formula, system, method, remark, kinetic energy of the reflected helium atom [eV], final-to-initial energy ratio of scattered He [%], final polar angle of the scattered He atom relative to the surface normal [°], deflection angle of the reflected He from its incoming direction [°]
pristine tungsten (100) surface, "one impact of a neutral 8 eV He atom, incident along the normal, on a line that passes 1.45 Å from W at the top and 1.35 Å from W 1.5 Å below the top, slab at 0 K", r²SCAN molecular dynamics, "not checked against measurements; one trajectory, not a mean", 4.26, 53.2, 18, 162